| formula | symmetry | case | experiment | method | work function [eV] |
|---|---|---|---|---|---|
| (001)-oriented alpha-Pd$_3$Mg surface | I4/mmm, #139 | top layer 2 Pd, then MgPd | - | DFT-r2SCAN | 4.93 |
| Ag6CrSiO8 | I41/amd | (101) surface, ending in O over 2 Ag, 2 O, AgSiO (out of AgSiO2) and 2 Ag | - | DFT-r2SCAN | 5.29 |
| (0001)-oriented C14 Be$_2$W surface | - | top layer W, then Be | - | DFT-r2SCAN | 4.17 |
| (001)-oriented Sn$_2$MoNb$_5$ surface | P$\bar{4}$m2, #115 | top layer a half-occupied layer of Mo, then Nb$_2$Sn | - | DFT-r2SCAN | 4.14 |
| (111)-oriented Pd$_2$Ca$_2$Si surface | Fdd2, #43 | top layer a half-occupied layer of CaPd, then Ca | - | DFT-r2SCAN | 2.62 |
| (001)-oriented SnAu$_3$Mg$_2$La$_3$ surface | Amm2, #38 | top layer Sn, then 2 La | - | DFT-r2SCAN | 2.83 |
| NiSi$_2$ (nickel disilicide) | Cmce, #64 | (201) surface, top layer Si, then Ni$_2$Si$_2$ | NiSi2 (Fm-3m): work function = 5.03 eV | DFT-r2SCAN | 4.80 |
| Li2Ca3N6 | Pmma | (131) surface, ending in 2 Ca over Ca | - | DFT-r2SCAN | 2.13 |